[r2SCAN+rVV10] K2MoCl6 (potassium hexachloromolybdate(IV)) in #139: maximum local magnetic moment = 1.33 Bohr magnetons, saturation magnetic polarisation Js = 0.00 T, energy by which FM order is favored over the best competing order = -11 meV per magnetic atom
[DFT-r2SCAN] BaMgZnBi2 in P3m1: computed band-gap energy = 0.00 eV
[DFT-r2SCAN] FeTaC in #129: maximum local magnetic moment = 2.66 Bohr magnetons, saturation magnetic polarisation Js = 0.00 T, absolute value of the spin polarization at EF = 0.0 %, energy by which FM order is favored over the best competing order = -11 meV per magnetic atom
[DFT-r2SCAN] Fe2GeSe5 in C2: enthalpy of formation = -0.30 eV atom⁻¹
[r2SCAN0] LiBeCl3 in Cc: computed direct gap Eg^dir = 8.68 eV, volumetric mass density = 1.93 g cm⁻³, ΔE vs. competing phases = 34 meV per atom
[r2SCAN+rVV10] AuRb2P in #63: volume per atom = 30.2 Å³/atom
[DFT-r2SCAN] BaVRuH6 in Fdd2: net magnetic moment μ = 0.33 Bohr magnetons per atom
[DFT-r2SCAN] Al2Au2U in #129: enthalpy of formation = -0.53 eV atom⁻¹
[HSEsol] InBaLiSb2 in #119: net magnetic moment μ = 0.00 Bohr magnetons per atom
[DFT-r2SCAN] LaAu3Sb2 in P4/nmm: B0 = 81 GPa
[r2SCAN, harmonic] KIr2Ge2 in I4/mmm: lowest Γ-point optical phonon frequency (r2SCAN, negative if imaginary) = 115 1/cm, highest zone-centre mode frequency from r²SCAN, neglecting LO–TO splitting = 247 1/cm, lowest cell-doubling phonon frequency (r2SCAN, negative if imaginary) = -37 1/cm, most negative vibrational frequency with the r2SCAN meta-GGA (0 if all frequencies are real) = -37 1/cm, maximum phonon wavenumber at the r2SCAN level = 249 1/cm
[DFT-PBE] Cr3Fe2Li5O10 in #12: net magnetic moment μ = 0.00 Bohr magnetons per atom
[DFT-r2SCAN] Ir3BaAs2 in #191: volumetric mass density = 12.86 g cm⁻³, ΔE vs. competing phases = 224 meV per atom, cohesive energy per atom = 5.26 eV atom⁻¹, electronic DOS g(EF) = 0.44 per eV per atom
[r2SCAN+rVV10] CeAcF6 in P21/m: enthalpy of formation = -4.51 eV atom⁻¹
[DFT-PBE] W2La2Ca3O12 in #148: volumetric mass density = 6.17 g cm⁻³, ΔE vs. competing phases = 39 meV per atom, cohesive energy per atom = 6.48 eV atom⁻¹
[DFT-HSE06] BeNaN in #166: computed band-gap energy = 0.00 eV
[AFQMC on cohesion (with the RPA's size correction)] matlockite-type SrBrF in P4/nmm: E_coh (AFQMC) = 4.72 eV atom⁻¹, relative correlation contribution to the cohesive energy = 24 %
[r2SCAN+rVV10] AlLiCs2F6 in #225: volumetric mass density = 4.61 g cm⁻³, ΔE vs. competing phases = 67 meV per atom, cohesive energy per atom = 4.66 eV atom⁻¹
[DFT-PBE] Mg3B5C in #189: enthalpy of formation = -0.12 eV atom⁻¹
[r2SCAN+rVV10] NbIrCaO6 in #4: volume per atom = 12.4 Å³/atom
[r2SCAN+rVV10] ordered BaPTe0.5S2.5 in #2: volumetric mass density = 3.80 g cm⁻³, ΔE vs. competing phases = 36 meV per atom, cohesive energy per atom = 4.22 eV atom⁻¹
[r2SCAN+rVV10] Gd3Au3Bi4 in I-43d: volume per atom = 25.8 Å³/atom
[DFT-r2SCAN] ReF4 in P-1 (remark: the magnetic order is undecided): net magnetic moment μ = 0.00 Bohr magnetons per atom
[DFT-r2SCAN] GaNi3Mg2H2 in #123: volume per atom = 10.5 Å³/atom